DFT results

Compound & Symmetry & System & Method & Remark & Result & experimental value \\
\hline
HfTiN(100) surface & Cmmm, no. 65 & 10.4 Å slab & revPBE & - & D(E) averaged from about 0.2 eV below to about 0.2 eV above E$_F$ 0.647 states/eV per atom & - \\
LaAu$_2$ & - & (110)-cut slab, ≈8 Å thick, Au → Pd substitution at the outermost Au sites & PBEsol & - & D(E) averaged from about 0.2 eV below to about 0.2 eV above E$_F$ 0.601 states/eV per atom & - \\
tantalum(III) nitride(10$\bar{1}$0) surface & P6$_3$/mmc, no. 194 & 10.0 Å slab & PBE & - & D(E) averaged from about 0.2 eV below to about 0.2 eV above E$_F$ 0.366 states/eV per atom & - \\
CdI2-type iron diiodide & - & - & rev-vdW-DF2 & not the ground state & D(E) averaged from about 0.2 eV below to about 0.2 eV above E$_F$ 1.105 states/eV per atom; average v$_F$ 1.000 10⁵ m/s; spin polarisation of the electronic states near the Fermi level -96.89 %; maximum local spin moment 3.360 μ_B & ordered moment 3.7 μB (CdI2 type, for Fe) \\
HfC & - & (001) film, about 12 Å thick & LDA & - & D(E) averaged from about 0.2 eV below to about 0.2 eV above E$_F$ 0.150 states/eV per atom & - \\
Cd2SSe & P4/mmm & - & PBEsol & doubtful & D(E) averaged from about 0.2 eV below to about 0.2 eV above E$_F$ 0.118 states/eV per atom & - \\
SnCSi$_6$(11$\bar{2}$0) surface & R3m, no. 160 & 11.2 Å slab & r²SCAN+rVV10 & - & D(E) averaged from about 0.2 eV below to about 0.2 eV above E$_F$ 0.230 states/eV per atom & - \\
HfZrC(100) surface & Pmn2$_1$, no. 31 & 8.3 Å slab & PBEsol & - & D(E) averaged from about 0.2 eV below to about 0.2 eV above E$_F$ 0.639 states/eV per atom & - \\
W2Ag & Fmmm & - & PBE & - & D(E) averaged from about 0.2 eV below to about 0.2 eV above E$_F$ 0.726 states/eV per atom; average v$_F$ 4.974 10⁵ m/s & - \\
Sb2InP3 & P-6m2 & (11-20) surface, 9.2 Å film & r²SCAN+D3(BJ) & - & D(E) averaged from about 0.2 eV below to about 0.2 eV above E$_F$ 0.285 states/eV per atom & - \\
molybdenum(001) surface & Im$\bar{3}$m, no. 229 & 9.5 Å slab & r2SCAN & - & D(E) averaged from about 0.2 eV below to about 0.2 eV above E$_F$ 0.907 states/eV per atom & - \\
millerite (nickel sulphide) & - & (11$\bar{2}$0) slab, 9.4 Å slab & PBE & doubtful & D(E) averaged from about 0.2 eV below to about 0.2 eV above E$_F$ 0.539 states/eV per atom & - \\
IrAl & - & (110) film, about 11 Å thick, with Pt for the outermost Al & rev-vdW-DF2 & - & D(E) averaged from about 0.2 eV below to about 0.2 eV above E$_F$ 0.556 states/eV per atom & - \\
Co$_2$GaAs & - & (001)-cut slab, ca. 9 Å thick, in the ordered crystal's own setting, outermost Co sites occupied by Pt & revPBE & doubtful & D(E) averaged from about 0.2 eV below to about 0.2 eV above E$_F$ 0.647 states/eV per atom & - \\
CoPI & Pca21 & sheet, 2 layers & LDA & - & D(E) averaged from about 0.2 eV below to about 0.2 eV above E$_F$ 0.605 states/eV per atom & - \\
NiRu(101) surface & P4/mmm, no. 123 & 17.0 Å slab & AM05 & - & D(E) averaged from about 0.2 eV below to about 0.2 eV above E$_F$ 1.497 states/eV per atom & - \\
Ni$_2$AuInBi(11$\bar{2}$0) surface & P3m1, no. 156 & 6.5 Å slab & PBEsol & - & D(E) averaged from about 0.2 eV below to about 0.2 eV above E$_F$ 0.611 states/eV per atom & - \\
zirconium disilicide & Cmcm, no. 63 & - & r2SCAN & - & D(E) averaged from about 0.2 eV below to about 0.2 eV above E$_F$ 0.195 states/eV per atom & - \\
AuZn(10$\bar{1}$0) surface & P6$_3$/mmc, no. 194 & 10.5 Å slab & PBEsol+D3(BJ) & - & D(E) averaged from about 0.2 eV below to about 0.2 eV above E$_F$ 0.200 states/eV per atom & - \\
CoFe & - & (010)-cut slab, approx. thickness: 8 Å, orientation: {110} (parent cubic basis), substitution: Al for outermost Fe & PBE & - & D(E) averaged from about 0.2 eV below to about 0.2 eV above E$_F$ 0.903 states/eV per atom; spin polarisation of the electronic states near the Fermi level -48.25 %; maximum local spin moment 2.412 μ_B & - \\
CoCdAs & P4/nmm, no. 129 & - & PBE & - & D(E) averaged from about 0.2 eV below to about 0.2 eV above E$_F$ 0.530 states/eV per atom; spin polarisation of the electronic states near the Fermi level -10.64 %; maximum local spin moment 0.734 μ_B & - \\
CuZnO$_2$ & P3m1, no. 156 & - & PBEsol & - & D(E) averaged from about 0.2 eV below to about 0.2 eV above E$_F$ 0.659 states/eV per atom; average v$_F$ 2.166 10⁵ m/s; G$_{VRH}$ 30.65 GPa; isotropic Young's modulus in the Voigt–Reuss–Hill (VRH) scheme 85.96 GPa; elastic tensor component C$_{11}$ 193.6 GPa; elastic tensor component C$_{12}$ 131.6 GPa & - \\
orthorhombic Ni$_3$Sn$_2$(100) surface & - & 14.1 Å slab & PBEsol & - & D(E) averaged from about 0.2 eV below to about 0.2 eV above E$_F$ 0.706 states/eV per atom & - \\
L10 PdAu & P4/mmm & (110) surface, 6.0 Å film & PBE+SOC & - & D(E) averaged from about 0.2 eV below to about 0.2 eV above E$_F$ 1.113 states/eV per atom & - \\
L11 CuNi(11$\bar{2}$0) surface & - & 5.0 Å slab & r2SCAN & doubtful & D(E) averaged from about 0.2 eV below to about 0.2 eV above E$_F$ 1.282 states/eV per atom & - \\
TiVSi$_4$ & F222, no. 22 & - & PBEsol & - & D(E) averaged from about 0.2 eV below to about 0.2 eV above E$_F$ 0.330 states/eV per atom & - \\
FeCo$_2$ & - & (0001)-cut slab, approx. thickness: 12 Å, orientation: {111} (parent cubic basis), substitution: Pt for outermost Co & LDA & - & D(E) averaged from about 0.2 eV below to about 0.2 eV above E$_F$ 0.862 states/eV per atom; spin polarisation of the electronic states near the Fermi level -48.97 %; maximum local spin moment 2.616 μ_B & - \\
melonite (nickel ditelluride) & - & - & revPBE & - & D(E) averaged from about 0.2 eV below to about 0.2 eV above E$_F$ 0.532 states/eV per atom; average v$_F$ 5.948 10⁵ m/s & - \\
palladous bromide & R$\bar{3}$m, no. 166 & 2D sheet, 3L & LDA (VWN) & - & D(E) averaged from about 0.2 eV below to about 0.2 eV above E$_F$ 1.724 states/eV per atom & - \\
rhombohedral elemental antimony(0001) surface & R$\bar{3}$m, no. 166 & 7.4 Å slab & PBEsol+SOC & doubtful & D(E) averaged from about 0.2 eV below to about 0.2 eV above E$_F$ 0.097 states/eV per atom & - \\
HfZr(11$\bar{2}$0) surface & P$\bar{6}$m2, no. 187 & 9.7 Å slab & PBE & doubtful & D(E) averaged from about 0.2 eV below to about 0.2 eV above E$_F$ 0.890 states/eV per atom & - \\
Ba$_2$AlSb & - & (010)-cut slab, film thickness ~10 Å, plane indexed on the ordered lattice & PBEsol & - & D(E) averaged from about 0.2 eV below to about 0.2 eV above E$_F$ 0.926 states/eV per atom & - \\